First-principles data

[r2SCAN on HSE06 geometries] θ-Al2O3 [C2/m], N on O's site next to Si on Al's site, charge +1, spin 1/2, on the Al site with 4 O at a mean 1.77 Å and the O site with 3 Al at a mean 1.79 Å, about C1 symmetry, nucleus: O with 1 Si at 1.64 Å and 2 Al at 1.97 to 1.98 Å, 2.69 Å from the atom with the most spin (remark: the sign means little, as η is near 1): ¹⁷O quadrupolar coupling constant CQ = -3.76 MHz
[DD-PBE0 on HSE06 geometries] monoclinic hafnium dioxide [No. 14], pair made of a W-for-Hf substitution and an O-site vacancy, charge +2, spin 1, on the O site with 3 Hf at a mean 2.08 Å, about C1 symmetry, nucleus: O with 1 W at 2.00 Å and 2 Hf at 2.12 to 2.14 Å, 2.0 Å from the atom with the most spin (remark: the sign means little, as η is near 1): ¹⁷O quadrupolar coupling constant CQ = 3.04 MHz
[r2SCAN on HSE06 geometries] monoclinic zirconium oxide, Cd-for-Zr substitution, charge -1, spin 1/2, about C1 symmetry, nucleus: O with 3 Zr at 2.14 to 2.24 Å and 1 Cd at 2.34 Å, 2.68 Å from the atom with the most spin (remark: this charge is never the stable one): ¹⁷O quadrupolar coupling constant CQ = -1.02 MHz, spin density integrated over the atom's Voronoi cell = 0.035 electrons
[PBEsol on HSE06 geometries] HfSiO4 [I41/amd], Al on Si's site next to a vacancy of O, charge 0, spin 1/2, about Cs symmetry, nucleus: O with 1 Al at 1.72 Å and 2 Hf at 2.11 to 2.13 Å, 1.72 Å from the atom with the most spin (remark: the sign means little, as η is near 1): ¹⁷O quadrupolar coupling constant CQ = -2.31 MHz